formula; symmetry; case; theory; remark; result
gas-phase dissociative electron attachment e⁻ + AlMe3(thf) → AlMe3⁻ + THF; -; thf: tetrahydrofuran; B2GP-PLYP-D3(BJ)//ωB97X-D3(BJ); not checked against measurements; minimum energy thermochemically required for the reaction at 0 K 1.11 eV
fluorinated α-Al₂O₃(0001), θ(F) = 15.3 nm⁻²; -; reaction Al(NMe2)3* → Al vacancy + Al(NMe2)3(g) at a top Al atom (originally bonded to 3 O and 3 F), 1.37 nm² slab cell; HSE06-D3(BJ)//r2SCAN+rVV10; "not checked against measurements; the last uptake includes an O atom's return to its site"; desorption energy (E_des) of the etch product 1.20 eV
hydroxylated (101) face of α-cristobalite SiO₂ with 4.9 OH nm⁻² present as single silanols; -; "band of the O-H stretch of hydrogen-bonded OH bonded to Si (the higher in wavenumber of 2 such; one mode per cell) at the reacting site after the step O-H* + Hf(OMe)4 → O-Hf(OMe)3* + MeOH, 1.6 nm² per periodic cell"; PBEsol; "not checked against measurements; the product may have lower forms"; absolute IR intensity A per cell (E-field perpendicular to the surface) 300 km/mol
surface-fluorinated β-Ga₂O₃(010), 11.6 F nm⁻²; -; reaction GaCl2* + F* + SiCl4(g) → GaCl3* + SiFCl3(g) at a top Ga atom (originally bonded to 3 F and 2 O), 1.37 nm² slab cell; rev-vdW-DF2//r2SCAN+rVV10; "not checked against measurements; a state may be metastable; the surface is metastable, as it has a lower form"; energy change on ligand uptake -0.17 eV
Ga-Zn-O in the amorphous phase (Ga:Zn at. ratio 5:1); -; "O atom (bonded to 3 Ga; to 3 Ga and 1 Zn without the defect; 2.75 Å from the defect) at an O vacancy holding one H (charge -1; as H on metal; the missing O was bonded to 3 Ga; nearest metals Ga at 1.6 Å, Ga at 1.8 Å, Ga at 2.1 Å, Ga at 3.4 Å and Ga at 3.4 Å)"; HSE06 on r2SCAN geometries; "such values missed their lab check; a learned potential made the glass; metals trap two of the electrons, and in HSE06 such forms are almost never as stable as charge +1"; ¹⁷O quadrupolar coupling constant C_Q 3.53 MHz
amorphous multicomponent oxide with In, Ga and Zn cations in a mole ratio of 1:3:2; -; "Ga atom (bonded to 4 O; to 5 O without the defect; 2.20 Å from the defect) at an O vacancy holding one H (charge -1; as H on metal; the missing O was bonded to 3 Ga and 1 Zn; nearest metals Ga at 2.0 Å, Ga at 2.2 Å, Ga at 2.4 Å, Zn at 2.4 Å and Ga at 3.0 Å)"; LAK on r2SCAN geometries; "such values missed their lab check; a learned potential made the glass; it may ionize in a larger cell; metals trap two of the electrons, and in HSE06 such forms are almost never as stable as charge +1; includes a lasting rearrangement of the glass"; ⁷¹Ga C_Q 15.2 MHz
beta-ZrF₄ (100); -; ligand transfer F* + HI → I* + HF, which hands I to a top Zr atom (originally bonded to 6 F), 1.54 nm² slab cell; transition-state theory on r2SCAN+rVV10; "this method missed its lab check on barriers; a lower path may exist; the products lie above the transition state"; "log10 of the rate of passing over the activation barrier in s⁻¹ per available site, gas reactant at 1 Torr, 150 °C 1.1; log10 of the rate of passing over the activation barrier in s⁻¹ per available site, gas reactant at 1 Torr, 250 °C 1.2; log10 of the rate of passing over the activation barrier in s⁻¹ per available site, gas reactant at 1 Torr, 350 °C 1.4; log10 k (k in s⁻¹) at 150 °C, starting from the adsorbed state 4.8; log10 k (k in s⁻¹) at 250 °C, starting from the adsorbed state 6.2; log10 k (k in s⁻¹) at 350 °C, starting from the adsorbed state 7.2"
beta-Si₃N₄; -; hydrogen interstitial adjacent to carbon replacing silicon (Hᵢ–C_{Si}), μ_tot(q = 0) = 1 μB, μ_tot(q = -1) = 0 μB, q = 0 in a metastable atomic configuration; DD-r2SCAN; "it has rearranged away from the named sites; one charge is never the lowest (negative U); from an extrapolated curve; such barriers missed their lab check, and real ones can be far lower"; classical barrier for hole capture at charge state -1 (configuration-coordinate diagram) 0.67 eV
gas-phase dissociative electron attachment e⁻ + HfCl2(OMe) → HfCl2 + OCH3⁻; -; -; PBE0-D3(BJ)//ωB97X-D3(BJ); not checked against measurements; minimum energy thermochemically required for the reaction at 0 K 3.81 eV
the gas-phase dissociative electron attachment e⁻ + GeF3(OH) → GeF3 + OH⁻; -; -; ωB97M-V//ωB97X-D3(BJ); not checked against measurements; minimum energy thermochemically required for the reaction at 0 K 2.63 eV
bare Si(100), with buckled dimers (p(2×2)); -; reaction PCl3 → PCl2* + Cl*, 1.18 nm² cell, gas at 10 Pa; transition-state theory on HSE06-D3(BJ)//r2SCAN+rVV10; "r2SCAN+rVV10 missed its lab check on sticking probabilities; an upper limit; no saddle was found"; "log10 of the net turnover frequency in s⁻¹ at 150 °C, neglecting competing reactions 4.3; log10 of the net turnover frequency in s⁻¹ at 250 °C, neglecting competing reactions 4.3; log10 of the net turnover frequency in s⁻¹ at 350 °C, neglecting competing reactions 4.3; log10 of the net turnover frequency in s⁻¹ at 450 °C, neglecting competing reactions 4.2"
product-side complex in the gas-phase protolytic ligand exchange Co(CH₂CHCH₂)(CO)₃ + HCOOH → Co(HCOO)(CO)₃ + CH₃CHCH₂; -; total electron spin 0; ωB97M-V//ωB97X-D3(BJ); not checked against measurements; ΔH_298 with respect to the isolated reactants -41.6 kJ/mol
N substituting for O in a TiN(001)/monoclinic HfO₂(010)/TiN(001) stack; -; distance to the outermost electrode plane 4.3 Å, interface 1, in HfO₂ (monoclinic), coordination 3 Hf, sheet density 9.4×10¹³ cm⁻²; r²SCAN; "one site in one model; includes another atom's leaving its site"; "number of electrons donated to the metal gate by the defect, Bader partitioning -0.48; atoms-in-molecules (AIM) net charge on the nitrogen atom -1.78 e; shortest bond distance from the N atom, to a neighboring Hf 2.09 Å"
isolated neutral Cl–Sn atom pair; -; lowest-energy electronic solution found, vs. two non-interacting atoms; scalar-relativistic Hartree-Fock; not checked against measurements; "potential energy of interaction with the atoms 0.6 Å apart 920.3 eV; potential energy of interaction with the atoms 0.7 Å apart 548.5 eV; potential energy of interaction with the atoms 0.8 Å apart 332.9 eV; potential energy of interaction with the atoms 0.9 Å apart 211.2 eV; potential energy of interaction with the atoms 1 Å apart 139.5 eV; potential energy of interaction with the atoms 1.1 Å apart 94.44 eV"
reaction TiBr4* + Si* → TiBr3* + SiBr* on Si-terminated TiSi(210) (axes b < c < a); -; -; rev-vdW-DF2; this method missed its lab check; activation barrier from reactants adsorbed at infinite separation 0.58 eV
non-crystalline InGaZnO₄ formed by cooling at 3 kelvin per picosecond; -; "O atom (bonded to 1 In, 1 Ga and 1 Zn; 2.68 Å from the defect) at an O vacancy holding two H (charge 0; as two H on metals; the missing O was bonded to 3 In and 1 Zn; nearest metals Zn at 1.9 Å, In at 2.2 Å, In at 2.2 Å, In at 2.3 Å and Ga at 3.1 Å)"; LAK on r2SCAN geometries; "such values missed their lab check; a learned potential made the glass"; ¹⁷O quadrupolar coupling constant C_Q 4.66 MHz
hydroxylated monoclinic ZrO₂ (1̄11) facet with 4.5 μ-OH groups per nm²; -; "O atom (in C7H12NOZr; bonded to H and Zr, and to Zr of the surface) of the adsorbed product of the step O-Zr(C5H5)(NMe2)2* + H2O → O-Zr(C5H5)(NMe2)(OH)* + HNMe2 (earlier: ZrCp(NMe2)3 binds at O-H and loses NMe2 as HNMe2), surface concentration Γ = 0.75 nm⁻²"; PBEsol ΔSCF on r2SCAN+rVV10 geometries; "not checked against measurements; the product may have lower forms"; O 1s BE shift from O with 2 bonded H neighbors in H₂O vapor -3.22 eV
elementary step HCO* → CO* + H* at the Ni/Si-terminated (111) surface of NiSi; -; -; optB88-vdW//rev-vdW-DF2; "the same calculation in rev-vdW-DF2 missed its lab check; a much lower path may exist"; activation energy from the adsorbed reactant 1.51 eV
the reaction 1/2 [IrCl3]2(g) → Ir(s) + 3/2 Cl2(g); -; -; optB88-vdW//rev-vdW-DF2; this method missed its lab check, putting depositions too far uphill; "reaction energy from total electronic energies 0.82 eV; reaction free energy at 200 °C with each gas at 1 bar 0.20 eV; reaction free energy at 300 °C with each gas at 1 bar 0.08 eV; reaction free energy at 400 °C with each gas at 1 bar -0.04 eV"
interstitial H in amorphous In-Ga-Zn oxide (In:Ga:Zn = 2:1:1); -; 171-atom sample no. 6; r²SCAN; "a learned potential made the glass; not checked against measurements"; "⟨E⟩ over all O sites minus E of the most stable configuration found, charge state +1 0.75 eV; spread (standard deviation) of the site energies over all O sites, charge state +1 0.35 eV"
SiC; P6₃mc; (0001) SF with the Zhdanov sequence (2,3), 6H polytype, Zhdanov symbol read in the direction of the Si-terminated face; PBEsol on r2SCAN geometries; -; potential energy offset for electrons across the fault, cation-face side minus anion-face side 0.043 eV
In-Zn-O in the amorphous phase (In:Zn at. ratio 1:3); -; hydroxyl's O at interstitial H (charge +1); r2SCAN with a full core hole; "such values missed their lab check; a learned potential made the glass; some sites include a lasting rearrangement of the glass"; "centre of gravity of the oxygen K-edge absorption spectrum over 528–548 eV, with 1 eV broadening and calibration to the measured peak of ZnO, averaged across 15 sites 539.40 eV; O K-edge absorption centroid (528–548 eV, 1 eV broadening, calibrated to the measured ZnO peak, minimum over 15 sites) 538.80 eV; highest of 15 site-resolved oxygen K-edge absorption centroids (taken from 528 to 548 eV, spectra broadened by 1 eV and calibrated to the experimental ZnO peak) 540.07 eV; site-to-site variation (1σ) in the O K-edge XAS centroid energy across 15 sites 0.27 eV; O K-edge XAS centroid (528–548 eV, 1 eV broadening, calibrated to the measured ZnO peak), averaged over the 3 sites bonded to 1 In and 2 Zn 539.13 eV; E_centroid (O K-edge XAS, 528–548 eV, 1 eV broadening, calibrated to expt. ZnO peak, avg. of the 9 sites bonded to 3 Zn) 539.51 eV"
thermal ALD of CuAl2 on Al-terminated θ-CuAl2(001) from Cu(P(CH3)3)(acac), then Al(CH3)2Cl, then H2; -; doses: 10 Pa for 2 s then 100 Pa for 10 s then 100 Pa for 10 s, with 5 s purges, acac: acetylacetonate; a mean-field microkinetic model on RPBE//rev-vdW-DF2 (worse than guessing on published processes); "this model missed its lab check; the precursor already loosens a ligand as it lands; the model has no sink for the precursor's carbon, so any that stays limits growth; saturation is unsure, as dense layers rebuild the surface; no growth of CuAl2, with solid Al2O3 favoured; that may be false, as this functional puts deposition too far uphill; not yet steady"; "net areal density of Al atoms added per cycle at 100 °C -0.016 atoms/nm²; net areal density of Cu atoms added per cycle at 100 °C 0.012 atoms/nm²"
amorphous multicomponent oxide with In, Ga and Zn cations in a mole ratio of 2:1:3; -; "O atom (of a hydroxyl; neighbours Zn at 2.01 Å (which has 4 O), Zn at 2.02 Å (4 O), Zn at 2.04 Å (4 O); H at 0.979 Å; 0.98 Å from the defect) at interstitial H (charge +1; as a hydroxyl; nearest metals Zn at 2.5 Å, Zn at 2.5 Å, In at 2.7 Å, Zn at 2.7 Å and In at 3.0 Å)"; LAK on r2SCAN geometries; "such values missed their lab check; a learned potential made the glass"; "¹⁷O quadrupolar coupling constant C_Q -5.84 MHz; quadrupolar asymmetry 0.46"